Simulation summary

Q: What does transition-state theory on ωB97M-V//r2SCAN+rVV10 (no better than guessing on published processes) give for the initial uptake of tricarbonyl(trimethylenemethane)ruthenium with no inhibitor on Si0.5Ge0.5(100), with OH on each dimer's Si and H on its Ge, on alternate sides of the row versus amorphous SiO2 with 4.1 OH per nm² (precursor at 10 Pa) (remark: r2SCAN+rVV10 missed its lab check on sticking probabilities; first steps on ideal surfaces, not a film's selectivity; one patch of a glass that a learned potential made; the reference surface relaxed to a lower form; the slab has a lower form; this approach missed its lab check on selectivity; uptake on hydroxylated SiGe is rough)?
A: The log10 of the uptake rate on hydroxylated SiGe over that on SiO2 (150 °C) is -6.2 and the log10 of the uptake rate on hydroxylated SiGe over that on SiO2 (250 °C) is -4.5.